First-principles data

Calculations on the vacancy-N pair (V_O–N_O) in monoclinic gallia (on O bonded to 4 Ga at 2.01 Å on average and O bonded to 3 Ga at 1.87 Å on average, magnetization 1 μB per cell at charge 0 and 0 μB per cell at charge -1, not the lowest-energy form at charge 0) with hybrid DFT (HSE06) (remark: one charge is never the lowest (negative U); such energies were too low in their lab check) yield an Eem^vert (e⁻ capture, initial q = 0) of 0.54 eV and a vertical defect-to-conduction-band transition energy, initial charge -1 of 3.13 eV. With HSE06-D3(BJ)//r²SCAN+rVV10, we obtain for the reaction O-GaMe2* + MeNH2 → O-GaMe(NHMe)* + CH4 (co-reactant's ligand exchange; following O-H* + GaMe3 → O-GaMe2* + CH4; the grafted Ga is bonded to one O and one OH of the surface) on (101) face of α-cristobalite (SiO2) bearing 4.9 single silanols (≡Si–OH) per square nanometre (simulation box cross-sectional area: 1.63 nm2) a computed band gap of the thin slab before the reaction step (surface states included) of 6.05 eV, a highest occupied orbital energy E_HOMO of the unreacted slab (vacuum level at zero) of -7.37 eV, an E_LUMO − E_vac of the slab before reaction of -1.32 eV, a computed thin-slab Eg at the TS including surface states of 6.08 eV, a computed HOMO–LUMO gap of the thin slab after reaction (including surface states, any gaseous by-product removed) of 5.49 eV and a highest occupied level of the slab relative to the vacuum level after the reaction and removal of any gaseous product of -6.62 eV.